Simulation summary

parallel bilayer of SnS2 on GaS in AbbA AbC stacking, site order bottom to top, uppercase = anion, coherently strained layers by optB86b-vdW (remark: not checked against measurements) => potential step (top vacuum minus bottom vacuum) -37.8 mV
the gas-phase reaction WCp2H2 + NH3 → WCp2H(NH2) + H2 by transition-state theory on r2SCAN-D4//PBE0-D3(BJ) (remark: not checked against measurements; the barrier from the reactants' complex may be much higher) => log10 of the pseudo-first-order rate coefficient (s⁻¹) at 200 °C under 100 Pa of the co-reactant -22.7, log10 of the pseudo-first-order rate coefficient (s⁻¹) at 300 °C under 100 Pa of the co-reactant -18.2, log10 of the pseudo-first-order rate coefficient (s⁻¹) at 400 °C under 100 Pa of the co-reactant -15.0
clean (0001) facet of α-phase Al$_2$O$_3$, ordered monolayer of C6H6O (R-OH → RO* + H*, R = phenyl, H* on a surface anion), grafting density 2.56 molecules/nm², 1 per simulation cell by BEEF-vdW on rev-vdW-DF2 geometries (remark: not checked against measurements) => SAM formation energy per molecule vs the unfunctionalized surface and gas-phase precursor (negative if exothermic) -1.85 eV
face-centered cubic Rh, indium-vacancy complex (In$_\text{Rh}$–V$_\text{Rh}$), most stable configuration on the diffusion path by DFT (PBEsol) (remark: this method missed its lab check) => trace of the relaxation volume tensor 0.5 Å3
NH$_2$⁻ formation from gaseous Mo(NH$_2$)$_4$ by electron-induced ion-pair dissociation, leaving Mo(NH$_2$)$_3$⁺ by CCSD(T)//ωB97X-D3(BJ) (remark: not checked against measurements) => thermochemical threshold at 0 K 9.01 eV
a-SiO$_2$ with 4.1 Si-CH$_3$ groups/nm², etch step (*O)2Si(CH3)2 + HF(g) + H2O(g) → (*O)SiF(CH3)2 + *OH + H2O(g) (HF breaking the Si-O back bond, with H2O as the proton's relay), site: Si, initial bonds: O 1.64 Å, O 1.65 Å, C 1.84 Å, C 1.85 Å, bond broken: 1.65 Å, cell area: 1.45 nm² by HSE06-D3(BJ)//r2SCAN+rVV10 (remark: not checked against measurements; may include the release of crowding strain; one patch of a glass that a learned potential made; one site of one small amorphous model) => overall reaction energy (isolated reactants to isolated products) -0.62 eV, ΔE$_{rxn}$ from isolated reactants to adsorbed products (before desorption) -0.80 eV
a-Si$_3$N$_4$ surface bearing 4.3 NH$_2$ groups and 4.3 NH groups per nm², reaction N-H* + Hf(MeCp)2Me2 → N-Hf(MeCp)2Me* + CH4 (Hf(MeCp)2Me2 = dimethylbis(methylcyclopentadienyl)hafnium), A = 2.33 nm², P = 10 Pa by transition-state theory on r2SCAN+rVV10 (remark: this method missed its lab check on sticking probabilities; its edge-sharing tetrahedra may be unusually reactive; one patch of a glass that a learned potential made; the slab has a lower form) => lg(r$_{net}$ / s⁻¹) per site, competing pathways excluded, T = 150 °C -5.0, lg(r$_{net}$ / s⁻¹) per site, competing pathways excluded, T = 250 °C -4.6, lg(r$_{net}$ / s⁻¹) per site, competing pathways excluded, T = 350 °C -4.4, lg(r$_{net}$ / s⁻¹) per site, competing pathways excluded, T = 450 °C -4.2
Si–H bond cleavage by H2O in the Si(GeH$_3$)(OH)$_2$–H cluster model of SiGe in aqueous solution, model with 3 extra explicit waters, reacting associatively in pure water by LC-ωPBE-D3(BJ)/SMD//B3LYP-D4 (remark: this method missed its lab check) => largest free energy barrier at 25 °C measured from the reactants or any preceding minimum 101.3 kJ mol⁻¹, log₁₀(k$_{TST}$/s⁻¹) per bond (pure H₂O, 25 °C) -4.9
substitutional nitrogen impurity (N_O) in an amorphous oxide of In and Zn in the atomic ratio 1:2, at an O site originally bonded to Zn at 1.93 Å, Zn at 2.07 Å, Zn at 2.07 Å, Zn at 2.15 Å, Zn at 2.16 Å by DD-PBE0 (remark: a learned potential made the glass; not checked against measurements, and a related check on crystals missed; one site in one model) => O-vacancy filling reaction energy vs. ½N$_2$ (q$_{empty}$ = 0, q$_{filled}$ = -1, E$_F$ at CBM, favorable below zero) 0.03 eV, O-vacancy filling reaction energy vs. ½N$_2$ (q$_{empty}$ = +2, q$_{filled}$ = -1, E$_F$ at CBM, favorable below zero) 0.86 eV
N$_3$Ta$_4$ (space group I4/mmm), Ni dissolved, ordered alloy, rich limits from the elemental phases or the onset of spontaneous vacancy formation, competing phases neglected by DFT (r2SCAN) (remark: not checked against measurements; this route is in doubt) => activation energy for interstitial diffusion at equilibrium under Ta-rich conditions, referenced to the most stable site 5.46 eV, activation energy for interstitial diffusion at equilibrium under N-rich conditions, referenced to the most stable site 5.74 eV
bixbyite In2O3 (space group Ia-3), vacancy of In next to a vacancy of O, in its lowest form at each charge by hybrid DFT (HSE06) (remark: not checked against measurements) => relaxation volume of the defect with charge -1, electron chemical potential at the VBM 4.4 Å3, relaxation volume in charge state -1 with the Fermi level at the conduction band minimum -1.6 Å3, minimum dE_f/dε over defect orientations for biaxial tensile strain in the (001) plane, q = -1, E$_F$ at the VBM -70 meV/%, biaxial strain coefficient of the defect formation energy ((001) plane, tensile positive), highest value over all orientations, charge state -1, Fermi energy at the valence-band edge -33 meV/%, lowest slope of formation energy vs. tensile strain among defect orientations, uniaxial stress along [110], charge -1, Fermi level at the valence band maximum -49 meV/%, max ∂E$_{form}$/∂ε for [110] uniaxial stress, tension positive, maximum taken over orientations, charge state q = -1, ε$_F$ = VBM 23 meV/%
gaseous FeOF, name: fluorooxoiron by B2GP-PLYP-D3(BJ)//ωB97X-D3(BJ) (remark: not checked against measurements; a ground state's spin is unsure) => ionisation energy (vertical) 11.57 eV, EA_v 2.20 eV, adiabatic electron affinity 2.26 eV
an O vacancy near the interface of amorphous Al2O3 on amorphous In3GaZn2O8, 2.0 Å into the amorphous Al2O3 from interface 1, at a site bonded to 2 Al + 1 In by hybrid DFT (HSE06) (remark: one site in one model; one charge is only metastable; a nearby site is lower; a lower state of another sort isn't counted; includes a wider rearrangement of the stack; not converged with the cell's size; a lower structure may be missing; this method missed its lab check) => Fermi level above the amorphous Al$_2$O$_3$ VBM at which charge states +2 and 0 have equal formation energy 2.65 eV, separation between the amorphous Al$_2$O$_3$ conduction-band edge and the +2/0 trap level, E$_C$ − E$_t$ 2.79 eV
gaseous SeH(iPr), name: hydrido(isopropyl)selenium by CCSD(T)//ωB97X-D3(BJ) (remark: not checked against measurements; not a one-electron transition, so may not be a spectrum's first strong band; the ion is at best metastable) => anion vertical detachment energy (anion consists of loosely bound fragments) 2.31 eV
a-HfO$_2$ slab with 6.7 surface OH per nm², reaction [C4H10O3P]H* + Hf(MeCp)2Me(OMe) → [C4H10O3P]Hf(MeCp)2(OMe)* + CH4 (Hf(MeCp)2Me(OMe) = methoxo(methyl)bis(methylcyclopentadienyl)hafnium) at a full inhibitor layer of butylphosphonic acid (bound by BuPO3H2 + OH* → PC4H10O3* + H2O; 3.3 per nm²), 1.19 nm² surface unit cell by ωB97M-V//r2SCAN+rVV10 (remark: not checked against measurements; one patch of a glass that a learned potential made; other bonds change too) => reaction energy from the separated reactants to the adsorbed products -1.42 eV, overall reaction energy, separated reactants to separated products -2.27 eV
the gas-phase dissociation Ni(C2Me2)(CO)3 → Ni(CO)3 + MeC≡CMe, C2Me2: 2-butyne by B2GP-PLYP-D3(BJ)//ωB97X-D3(BJ) (remark: not checked against measurements) => bond dissociation energy (BDE) at 0 K 1.04 eV
pair of neutral Kr and Hg atoms in vacuum, lowest-energy spin-unrestricted solution found by scalar-relativistic r2SCAN => N↑ − N↓ at 1.5 Å separation 0.00, N↑ − N↓ at 1.6 Å separation 0.00, N↑ − N↓ at 1.8 Å separation 0.00, N↑ − N↓ at 2 Å separation 0.00, N↑ − N↓ at 2.2 Å separation 0.00, N↑ − N↓ at 2.4 Å separation 0.00
silicon-rich hydrogenated amorphous silicon nitride (SiN:H) with 13% H (modelled as Si52N56H16), reaction Si-N + HF → Si-F + H-N of one molecule with one Si-N bond, at one 1.79 Å bond picked for a low product, with the attacked Si bonded to 3 N and 1 Si, and the leaving N to 3 Si at angles of 111° and 128° to the bond by r2SCAN+rVV10 (remark: the glass is a bond-switching model) => ZPE(pre-reaction complex) − ZPE(free molecule) − ZPE(empty glass) 0.07 eV, ZPE(products) − ZPE(free reactant molecule) − ZPE(empty glass) 0.15 eV
O out-diffusion at the Si-terminated C54-TiSi$_2$(111) surface, axes a < b < c, 1.5 O atoms/nm², from its most stable site 2.15 to 4.3 Å deep to that up to 2.15 Å deep by rev-vdW-DF2 + harmonic transition-state theory (remark: not checked against measurements; the clean surface is partly reconstructed) => log10 k (k in s⁻¹) at 200 °C 8.0, log10 k (k in s⁻¹) at 300 °C 8.9, log10 k (k in s⁻¹) at 400 °C 9.5
bare amorphous InGaZnO4, N atom (bonded to H and 2 C, and to Zn of the surface; donating an H bond to O) of intact adsorbed HNMe2, coverage 0.86 per nm² by r2SCAN+rVV10 (remark: one small patch, and a learned potential made the glass) => r(N-H) 1.03 Å, distance from N to its nearest bonded C neighbour 1.47 Å, N-C bond length (max) 1.48 Å, N–Zn(surf) bond length 2.04 Å, donated H-bond length (H···O) 2.04 Å, height z (z = 0 at the top heavy atom of the adsorbate-free surface) 0.4 Å
clean Si(100)-p(2×2) with buckled dimers, surface Si atom (bonded to 3 Si, and to F of the adsorbate; 0.3 Å below the adsorbate-free surface's top heavy atom) beside reacted BF3 (split into BF2 (on Si) and F (on Si)), at a coverage of 0.85/nm² by PBEsol ΔSCF on r2SCAN+rVV10 geometries (remark: its lab check passed, but had no case like this; other products may be lower) => Si 2p3/2 XPS peak position on a binding-energy scale zeroed at the adsorbate-free surface's vacuum level and calibrated with one measured line 105.51 eV, Si 2p3/2 core-level shift with respect to the substrate line 1.17 eV
aqueous-phase transformation of the distorted octahedral complex [MoO$_2$Cl(OH)(H$_2$O)$_2$] into the trigonal bipyramidal complex [MoO$_2$Cl(OH)(H$_2$O)] (both singlets), mass-balanced with liquid-phase water by r2SCAN-D4/SMD//B3LYP-D4 with no outer waters (remark: not checked against measurements) => standard-state Gibbs free energy change (25 °C) 10.4 kJ mol⁻¹
aqueous [Cu(C2H4NO2)2(H2O)], square pyramidal, doublet, ligand bound by 2 amine N and 2 carboxyl O; ligand, in any protonation state: glycinate by B3LYP-D4/C-PCM with no outer waters => bond length r(Cu–O) to the ligand's carboxyl group 1.985 Å, Cu–N(amine) bond length 2.018 Å, Cu–O(water) bond distance 2.384 Å
bare W(110), reaction Hf(NMe2)4 → C8H23HfN4* + H* (by C-H scission; Hf(NMe2)4 = tetrakis(dimethylamido)hafnium) at a full inhibitor layer of methoxytrimethylsilane (bound by SiMe3(OMe) → SiC4H11O* + ½ H2; 2.7 per nm²), less one molecule per cell,, 1.48 nm² cell, gas at 10 Pa by transition-state theory on optB88-vdW//r2SCAN+rVV10 (remark: not checked against measurements; its electronic state is in doubt; with estimated vibrations) => Arrhenius activation energy at 250 °C, relative to the adsorbed state 0.67 eV, log10 of the rate constant from the adsorbed state in s⁻¹ at 250 °C 2.1